Formula, System, Theory, Remark, Result
conversion of surface-bound H2O to surface-bound OH and one H adatom on Rh(111) with acac preadsorbed at an areal density of 1.9 nm⁻², "1.57 nm² cell, acac: acetylacetonate", optB88-vdW//rev-vdW-DF2, the same calculation in rev-vdW-DF2 missed its lab check on clean surfaces' barriers, "barrier height from the adsorbed reactant to the transition state 1.05 eV; Ea,rev (from separately adsorbed products) 0.78 eV"
gaseous AlH(CF3), name: hydrido(trifluoromethyl)aluminium, binary-encounter-Bethe (BEB) theory on G0W0 levels//ωB97X-D3(BJ), not checked against measurements, "electron-impact ionization rate constant (Maxwellian EEDF, Te = 2 eV) 2.2e-16 m³/s; electron-impact ionization rate constant (Maxwellian EEDF, Te = 3 eV) 1.5e-15 m³/s; electron-impact ionization rate constant (Maxwellian EEDF, Te = 5 eV) 9.6e-15 m³/s; electron-impact ionization rate constant (Maxwellian EEDF, Te = 10 eV) 5.1e-14 m³/s"